DFT results

With LAK, we obtain for tetragonal BaTiO3 (P4mm) an energy relative to the Amm2 structure of 0.89 meV/atom.